Computed values

PBEsol gives Au<sub>4</sub>Ag (space group I4/mmm) a volume of 16.9 Å³/atom.

r2SCAN+rVV10 gives inverse Heusler Mn<sub>2</sub>NiGa (space group F-43m) a net moment of 2.18 μB/atom.